Computed values

Task: estimate the derived from HSE06, and from the study of doping limits (r²SCAN+rVV10, against HSE06's band edges) result for Cu2 Mg1 Se4 Sn1 (space group #82).
Answer: energy difference between the n-type and p-type doping limits 0.47 eV

Q: What does derived from HSE06, and from the study of doping limits (r²SCAN, against HSE06's band edges) give for Ir1 P1 Se1 (space group #198)?
A: The energy difference between the n-type and p-type doping limits is 1.80 eV.

Task: estimate the derived from HSE06, and from the study of doping limits (r²SCAN+rVV10, against HSE06's band edges) result for Ag1 Ga1 Se3 Zn1 (space group #21).
Answer: energy difference between the n-type and p-type doping limits 0.58 eV

Q: What does derived from HSE06, and from the study of doping limits (r²SCAN+rVV10, against HSE06's band edges) give for As2 S1 Te2 (space group #166)?
A: The energy difference between the n-type and p-type doping limits is 0.41 eV.

Q: What does derived from HSE06, and from the study of doping limits (r²SCAN, against HSE06's band edges) give for Ga7 In1 O12 (space group #2)?
A: The energy difference between the n-type and p-type doping limits is 4.05 eV.

Q: What does derived from HSE06, and from the study of doping limits (r²SCAN+rVV10, against HSE06's band edges) give for Cd2 Mg1 S3 (space group #36)?
A: The energy difference between the n-type and p-type doping limits is 3.28 eV.

Q: What does derived from HSE06, and from the study of doping limits (r²SCAN, against HSE06's band edges) give for cubic In2O3?
A: The energy difference between the n-type and p-type doping limits is 3.84 eV.

Task: estimate the derived from HSE06, and from the study of doping limits (r²SCAN, against HSE06's band edges) result for Ag2 Ge1 Mg1 Te4 (space group #121).
Answer: energy difference between the n-type and p-type doping limits 0.40 eV

Task: estimate the derived from HSE06, and from the study of doping limits (r²SCAN, against HSE06's band edges) result for NaLa2TaO6 (space group P21/c).
Answer: energy difference between the n-type and p-type doping limits 3.01 eV

Task: estimate the derived from HSE06, and from the study of doping limits (r²SCAN, against HSE06's band edges) result for pyrochlore Y2Ti2O7.
Answer: energy difference between the n-type and p-type doping limits 2.56 eV

Q: What does derived from HSE06, and from the study of doping limits (r²SCAN, against HSE06's band edges) give for Cu2CdSnTe2S2 (space group Fmm2)?
A: The energy difference between the n-type and p-type doping limits is 0.52 eV.

Q: What does derived from HSE06, and from the study of doping limits (r²SCAN, against HSE06's band edges) give for Au3 P7 Sn1 (space group #11)?
A: The energy difference between the n-type and p-type doping limits is 1.49 eV.

Q: What does derived from HSE06, and from the study of doping limits (r²SCAN+rVV10, against HSE06's band edges) give for CaAl2Si2-type BaMg2As2?
A: The energy difference between the n-type and p-type doping limits is 2.43 eV.

Task: estimate the derived from HSE06, and from the study of doping limits (r²SCAN+rVV10, against HSE06's band edges) result for As1 In1 Se1 (space group #62).
Answer: energy difference between the n-type and p-type doping limits 1.39 eV

Q: What does derived from HSE06, and from the study of doping limits (r²SCAN+rVV10, against HSE06's band edges) give for In1 Se1 (space group #58)?
A: The energy difference between the n-type and p-type doping limits is 1.81 eV.

Task: estimate the derived from HSE06, and from the study of doping limits (r²SCAN, against HSE06's band edges) result for Cu1 Ga1 Hg2 Te4 (space group #82).
Answer: energy difference between the n-type and p-type doping limits 0.66 eV

Task: estimate the derived from HSE06, and from the study of doping limits (r²SCAN, against HSE06's band edges) result for Cu2 Hg3 S4 (space group #15).
Answer: energy difference between the n-type and p-type doping limits 0.55 eV

Task: estimate the derived from HSE06, and from the study of doping limits (r²SCAN, against HSE06's band edges) result for Mg2 Sb2 Sr1 (space group #164).
Answer: energy difference between the n-type and p-type doping limits 2.13 eV

Task: estimate the derived from HSE06, and from the study of doping limits (r²SCAN, against HSE06's band edges) result for N2 Sr2 Zn1 (space group #139).
Answer: energy difference between the n-type and p-type doping limits 1.93 eV

Q: What does derived from HSE06, and from the study of doping limits (r²SCAN, against HSE06's band edges) give for Cu2 S2 Si1 Te1 (space group #36)?
A: The energy difference between the n-type and p-type doping limits is 1.54 eV.

Q: What does derived from HSE06, and from the study of doping limits (r²SCAN+rVV10, against HSE06's band edges) give for In1 Se3 Y1 (space group #62)?
A: The energy difference between the n-type and p-type doping limits is 1.31 eV.

Task: estimate the derived from HSE06, and from the study of doping limits (r²SCAN+rVV10, against HSE06's band edges) result for defect chalcopyrite CdGa2Te4.
Answer: energy difference between the n-type and p-type doping limits 1.07 eV

Task: estimate the derived from HSE06, and from the study of doping limits (r²SCAN, against HSE06's band edges) result for Ag2 Ga1 In1 Te4 (space group #82).
Answer: energy difference between the n-type and p-type doping limits 1.12 eV

Q: What does derived from HSE06, and from the study of doping limits (r²SCAN+rVV10, against HSE06's band edges) give for Cd1 Se4 Zn3 (space group #215)?
A: The energy difference between the n-type and p-type doping limits is 2.75 eV.

Task: estimate the derived from HSE06, and from the study of doping limits (r²SCAN+rVV10, against HSE06's band edges) result for Cu2 Hg1 S1 Si1 Te3 (space group #8).
Answer: energy difference between the n-type and p-type doping limits 0.66 eV

Q: What does derived from HSE06, and from the study of doping limits (r²SCAN, against HSE06's band edges) give for In1 Lu1 O3 (space group #185)?
A: The energy difference between the n-type and p-type doping limits is 3.44 eV.

Q: What does derived from HSE06, and from the study of doping limits (r²SCAN, against HSE06's band edges) give for Ge3 Sb1 Te5 Tl1 (space group #8)?
A: The energy difference between the n-type and p-type doping limits is -0.02 eV.

Task: estimate the derived from HSE06, and from the study of doping limits (r²SCAN, against HSE06's band edges) result for SmScO3 (space group Pnma).
Answer: energy difference between the n-type and p-type doping limits 4.91 eV

Q: What does derived from HSE06, and from the study of doping limits (r²SCAN, against HSE06's band edges) give for As4 Ge1 Sn1 Zn2 (space group #82)?
A: The energy difference between the n-type and p-type doping limits is 1.24 eV.

Task: estimate the derived from HSE06, and from the study of doping limits (r²SCAN+rVV10, against HSE06's band edges) result for Cd1 Hg2 Mg1 S4 (space group #121).
Answer: energy difference between the n-type and p-type doping limits 1.69 eV

Q: What does derived from HSE06, and from the study of doping limits (r²SCAN, against HSE06's band edges) give for In4 O12 Sn3 (space group #2)?
A: The energy difference between the n-type and p-type doping limits is 1.32 eV.

Task: estimate the derived from HSE06, and from the study of doping limits (r²SCAN, against HSE06's band edges) result for Ag3 Hg2 In3 Te8 (space group #81).
Answer: energy difference between the n-type and p-type doping limits 0.65 eV